Calculated properties

rev-vdW-DF2 run on the reaction ScCl3* → ScCl2* + Cl* on Al/Sc-terminated Al3Sc(111) precovered with 8.6 CH3 per nm², 1.16 nm² cell (remark: this method missed its lab check on clean surfaces' barriers; only an estimate, as no saddle converged; it binds differently on the clean surface) finished: ΔΔE_TS (covered − clean, each vs. gas phase) = 2.49 eV
DFT (r2SCAN) run on ordered PbZr0.5Ti0.5O3 in R3m, Rh_Ti center (remark: the spin is unsure) finished: on-site magnetic moment of Rh in the +1 charge state, integrated over the PAW sphere = 1.05 Bohr magnetons, on-site magnetic moment of Rh in the 0 charge state, integrated over the PAW sphere = 0.64 Bohr magnetons
DFT (r2SCAN) run on 4H-SiC, (Si_C + O_i) complex, at the h site of C, total magnetic moment 1 μ_B for q = -1 and 0 μ_B for q = -2 (remark: one charge is never the lowest (negative U); such energies were too low in their lab check) finished: vertical optical transition energy for electron ionization at q = -2 = 1.28 eV, vertical PL energy, valence band hole captured by the defect at q = -2 = 1.33 eV
RPBE run on Al3Ni in Pnma, (N_i + v_Ni) complex (remark: not checked against measurements; a lower pair with a displaced host atom isn't counted) finished: formation energy above that of the most favorable N site, at the Al-rich extreme where the formation energy of a native defect falls to zero = 0.00 eV, formation energy above that of the most favorable N site, at the Ni-rich extreme where the formation energy of a native defect falls to zero = 0.94 eV, relative formation energy of N (most stable site = 0) at chemical potentials midway between the two limits = 0.09 eV
r²SCAN+rVV10 run on Gd:Hf0.5Zr0.5O2 in the antipolar Pbca phase, 12.5 cation% Gd, with compensating V_O on 3.12% of O sites, 0% biaxial strain relative to the polar phase's (111) plane, lowest-energy orientation for this phase, one Hf14Zr14Gd4O62 SQS cell finished: effective coordination number around Gd = 6.8, mean bond length around Gd = 2.315 angstrom, effective coordination number around Hf = 6.6, mean bond length around Hf = 2.124 angstrom, effective coordination number around Zr = 6.6, mean bond length around Zr = 2.142 angstrom
r²SCAN on HSE06 geometries run on h-BN in P6_3/mmc, (B_N + N_B) complex, at the measured lattice, charge -1, spin 1/2, about C1 symmetry, nucleus: B with 2 N at 1.38 to 1.47 Å and 1 B at 1.60 Å, 1.6 Å from the atom with the most spin (remark: this charge is never the stable one; in a test radical the isotropic part was over 25% off the all-electron value) finished: a_iso(¹¹B) = 8.74 MHz, ¹¹B anisotropic hyperfine constant b (A∥ = a + 2b) = 17.0 MHz
B3LYP-D4/C-PCM with 12 explicit outer waters run on [Ga(C9H6NO)(H2O)4]²⁺ complex in water, octahedral, singlet, ligand bound by 1 phenolic O and 1 ring N; ligand, in any protonation state: 8-hydroxyquinolinate finished: mean bond length from Ga to the ligand's phenolic O = 1.992 angstrom, mean gallium–ring nitrogen bond length = 2.045 angstrom, average Ga–OH₂ bond length = 2.008 angstrom, number of H-bonds donated to outer-shell waters = 8, total number of HBs accepted from the outer solvating waters = 2
RPBE//rev-vdW-DF2 run on reaction Ir(MeCp)(chd)* → Ir(chd)* + (MeCp)* on Ir(211) precovered with 5.5 H per nm², 1.82 nm² cell, chd: 1,3-cyclohexadiene (remark: an adsorbate's ring lies on the surface, and has nearly left its metal) finished: reaction barrier measured from the adsorbed reactant = 0.19 eV